Computed values

Task: estimate the RPBE ΔSCF on r2SCAN+rVV10 geometries result for a surface Co atom (bonded to 7 Si, and to In of the adsorbate; 0.6 Å below the adsorbate-free surface's top heavy atom) beside intact adsorbed InMe3 on clean Si-Co-Si trilayer-terminated CoSi2(111) (surface coverage 0.91 nm⁻²) (remark: its lab check passed, but had no case like this; its calibration, in a metal, may not carry over; at best metastable, as a reacted form is lower).
Answer: core-level Co 2p3/2 binding energy (from the Fermi level, calibrated to one measured line) 778.36 eV

Task: estimate the r2SCAN+rVV10 result for the band of the rock of SiH3 bonded to Ge (2 modes per cell) at the reacting site after the step SiH3Cl(g) → SiH3* + Cl* (at the two atoms of one dimer (bare Ge and bare Ge)) on Si(001)-2×1 with all other surface sites capped by H (computational cell 2.4 nm² in area) (remark: not checked against measurements; the product may have lower forms).
Answer: infrared intensity (per cell, field normal to the surface) 1.0 km/mol

Task: estimate the RPBE//r2SCAN+rVV10 result for the reaction H2O(g) → O(surface) + H2(g) on initially bare Au(111), after adsorbing 13.7 O per nm² (0.87 nm² cell) (remark: r2SCAN+rVV10 missed its lab check; a rebuilt layer, which a real surface needn't reach).
Answer: mean reaction energy (from zero up to this coverage) 2.64 eV

Q: What does HSE06 on r2SCAN geometries give for a Ga atom (bonded to 4 O; 3.20 Å from the defect) at an O vacancy (charge 0; the missing O was bonded to 2 Ga and 1 Zn; nearest metals Ga at 1.5 Å, Ga at 1.6 Å, Zn at 2.4 Å, Zn at 3.1 Å and Ga at 3.2 Å) in amorphous ternary oxide containing gallium and zinc in a mole ratio of 2 to 1 (remark: such values missed their lab check; a learned potential made the glass)?
A: The quadrupole coupling C_Q of ⁷¹Ga is 19.5 MHz.

Q: What does rev-vdW-DF2 give for one Pt atom adsorbed on clean p(2×2)-reconstructed Ge(100) with asymmetric dimers (surface reaction allowed) (remark: the same calculation in r2SCAN+rVV10 missed its lab check; it reacts with the surface, and a lower structure may well be missing; the program warned about an electronic state)?
A: The binding energy against the free atom (positive if bound) is 5.89 eV.

Q: What does hybrid DFT (HSE06) give for a regular Si-Si bond with added H near the interface of SiO2 on Si0.75Ge0.25(001) strained to Si (1.5 Å into the Si0.75Ge0.25 from interface 1) (remark: one site in one model; the passivant doesn't stay bonded at the defect; the defect moves or rebonds away from this site)?
A: The net spin moment (charge state +1) is 0.00 μB, the length of the H atom's shortest bond, to Ge (charge state +1) is 1.610 Å and the intrinsic atomic orbital (IAO) charge of the H atom (charge state +1) is -0.09 e.

Q: What does HSE06-D3//r2SCAN+rVV10 give for NbCl5 adsorbed on bare monoclinic HfO2(-111) (coverage 0.76 per nm², reacted: split into NbCl4 (on Hf and O) and Cl (on Hf), 1 Nb-Cl bond opened) (remark: not checked against measurements; other products may be lower)?
A: The reactive adsorption energy from the gas (negative if exothermic) is -4.04 eV.

Q: What does RPBE on r2SCAN+rVV10 geometries give for a short-circuited Ru(0001)/wurtzite Al0.67Sc0.33N(0001)/Ru(0001) capacitor (ordered-alloy slab of 10 cation planes, minority cations forming zigzag chains, hcp Ru strained to be commensurate with the slab, abrupt single-domain approximation) (remark: the same calculation in HSE06 missed its lab check)?
A: The electron barrier (interface that the polarization points away from) is 1.25 eV, the electron barrier (interface that the polarization points toward) is 1.57 eV, the hole barrier (interface that the polarization points away from) is 1.74 eV and the hole barrier (interface that the polarization points toward) is 1.42 eV.

Task: estimate the PBEsol on HSE06 geometries result for the vacancy-Hf pair (V_{O}–Hf_{La}) in hexagonal La2O3 (P-3m1) (charge -3, spin 1, on the O site with 4 La at a mean 2.39 Å, about Cs symmetry, nucleus: Hf with 3 O at 2.04 Å, part of the defect, 3.44 Å from the atom with the most spin) (remark: hardly checked against measurements for such a metal; the ground state is unsure; the isotropic part lacks core polarization).
Answer: isotropic ¹⁷⁷Hf hyperfine coupling a -43.7 MHz and axial ¹⁷⁷Hf hyperfine coupling b (A∥ = a + 2b) -2.46 MHz

Q: What does r2SCAN+rVV10 give for a free-standing (100) film of 6 cation layers cut from polar orthorhombic (Pca21) Hf0.5Zr0.5O2 (polar axis c, Hf and Zr in alternate planes, 1×2 cell, bare, doped with 2 N for O and 1 O vacancy per 51 Å² cell, dopants in the middle layers) (remark: not checked against measurements; the doped film is only metastable)?
A: The mean change on doping in the bond vectors of cation layer 1 (counted from the face with the higher vacuum level before doping) is 0.31 Å, the mean change on doping in the bond vectors of cation layer 2 (counted from the face with the higher vacuum level before doping) is 0.40 Å, the mean change on doping in the bond vectors of cation layer 3 (counted from the face with the higher vacuum level before doping) is 0.40 Å, the mean change on doping in the bond vectors of cation layer 4 (counted from the face with the higher vacuum level before doping) is 0.10 Å, the mean change on doping in the bond vectors of cation layer 5 (counted from the face with the higher vacuum level before doping) is 0.03 Å and the mean change on doping in the bond vectors of cation layer 6 (counted from the face with the higher vacuum level before doping) is 0.01 Å.

Q: What does PBEsol on HSE06 geometries give for an Os substitutional on Ti (Os_{Ti}) in antiferrodistortive SrTiO3 (charge +2, spin 1, about C1 symmetry, nucleus: Sr with 12 O at 2.66 to 2.88 Å, 3.42 Å from the atom with the most spin, mean of 2 alike) (remark: some of the distortion may be the host's own; the isotropic part lacks core polarization)?
A: The isotropic ⁸⁷Sr hyperfine coupling a is -0.87 MHz and the axial ⁸⁷Sr hyperfine coupling b (A∥ = a + 2b) is -0.14 MHz.

Q: What does r2SCAN on HSE06 geometries give for an Y substitutional on Ge (Y_{Ge}) in hexagonal GeO2 (charge +2, spin 3/2, about C1 symmetry, nucleus: Y with 7 O at 1.98 to 2.81 Å, part of the defect, 3.3 Å from the atom with the most spin) (remark: a lower, rearranged state exists; a state with opposed spins is lower; the ground state is unsure)?
A: The net spin on the atom (in its Voronoi cell) is -0.018 electrons.